Within r²SCAN, Ga replacing Al (GaAl) (14-fold site) in PtNi2Al3 [P4/mmm] (1-in-12 replacement) is found to have a unit cell dimension a of 2.905 angstrom, a c-axis length of 8.990 angstrom, an average distance from the dopant site to its 14 nearest neighbors of 2.664 angstrom and a volume change per atom of 0.094 %.

Au substituting for Al in gamma′-Ni3Al [Pm-3m] (1 in 8) was studied in r²SCAN, where its unit cell dimension a equals 3.547 angstrom, its average distance from the dopant site to its 12 nearest neighbors equals 2.561 angstrom and its volume change per atom equals 1.770 %.

Within r²SCAN, Yb3Cu4Si4 [C2/m] is found to have a unit cell dimension a of 7.720 angstrom, a unit-cell parameter b of 13.48 angstrom and a c-axis length of 4.117 angstrom.

Sc6Sn2N [Fm-3m] was studied in r²SCAN, where its unit cell dimension a equals 8.973 angstrom, its crystallographic density Dx equals 4.791 g cm⁻³, its average nearest-neighbor distance equals 2.413 angstrom and its minimum nearest-neighbour distance equals 2.196 angstrom.

Within GGA-PBEsol, Pt substituting for Ti in Ba2TiNbO6 [Fm-3m] (1 in 4) is found to have a unit cell dimension a of 8.083 angstrom, an average distance from the dopant site to its 6 nearest neighbors of 2.108 angstrom and a volume change per atom of 1.406 %.

Within r²SCAN, Zr2CoNi [P21/m] is found to have a unit cell dimension a of 5.218 angstrom, a unit-cell parameter b of 4.035 angstrom, a c-axis length of 6.485 angstrom, a crystallographic density Dx of 7.665 g cm⁻³, an average nearest-neighbor distance of 2.625 angstrom and a cell angle beta (conventional cell) of 107.8 degrees.

Within r²SCAN, Hf5Ru4Zn [P4/mmm] is found to have a unit cell dimension a of 3.230 angstrom, a c-axis length of 16.31 angstrom, a crystallographic density Dx of 13.30 g cm⁻³, an average nearest-neighbor distance of 2.799 angstrom and a minimum nearest-neighbour distance of 2.790 angstrom.

MnPd4Zn3 [Pmmm] was studied in r²SCAN, where its unit cell dimension a equals 3.409 angstrom, its unit-cell parameter b equals 4.088 angstrom, its c-axis length equals 8.149 angstrom, its crystallographic density Dx equals 9.898 g cm⁻³, its average nearest-neighbor distance equals 2.649 angstrom and its average distance from Pd to its 12 nearest neighbors equals 2.734 angstrom.